First-principles data

We ran harmonic transition-state theory on optB88-vdW//rev-vdW-DF2 on the decomposition of surface-bound MoO2Br2 to surface-bound MoOBr2 and O on Mo(321) with 7.2 coadsorbed CH3 per nm² (1.11 nm² of surface per periodic cell) (remark: the same calculation in rev-vdW-DF2 missed its lab check on clean surfaces' barriers; the barrier may be too high, as the path starts above the reactants' lowest state; the layer rearranges into a higher form than its reference, and a lower one may exist; the search may have missed a lower arrangement of the layer; may be too fast, as any rise to the separated fragments isn't counted) and found that its log10 of the reactive uptake coefficient at 300 °C, excluding site blocking by the layer is 0.0. When scission of surface-bound (CH3)2NNH2 into surface-bound N(CH3)2 and NH2 on Rh(111) predosed with Cl to 6.0 atoms/nm² (1.01 nm² of surface per periodic cell) is calculated with harmonic transition-state theory on rev-vdW-DF2 (remark: this method missed its lab check on clean surfaces' barriers; the layer rearranges into a higher form than its reference, and a lower one may exist; any barrier to entering the layer is left out; may be too fast, as any rise to the separated fragments isn't counted), the log10 of the reactive uptake coefficient at 300 °C, excluding site blocking by the layer is 0.0. When H abstraction from adsorbed Ir(acac)3, giving Ir(CH3C(O)CC(CH3)O)(acac)2* and H*, on iridium(211) bearing an H precoverage of 5.5 nm⁻² (1.82 nm² cell, acac: acetylacetonate) is calculated with harmonic transition-state theory on r²SCAN+rVV10//rev-vdW-DF2 (remark: the same calculation in rev-vdW-DF2 missed its lab check on clean surfaces' barriers; any barrier to entering the layer is left out; may be too fast, as any rise to the separated fragments isn't counted), the log10 of the reactive uptake coefficient at 300 °C, excluding site blocking by the layer is 0.0. When the reaction Ru(dmpd)2* → Ru(dmpd)* + dmpd* on Ru(0001) precovered with 5.0 O per nm² (1.59 nm² cell, dmpd: 2,4-dimethylpentadienyl) is calculated with harmonic transition-state theory on RPBE//rev-vdW-DF2 (remark: any barrier to entering the layer is left out; DFT didn't follow the whole path; may be too fast, as any rise to the separated fragments isn't counted), the log10 of the reactive uptake coefficient at 300 °C, excluding site blocking by the layer is -24.7.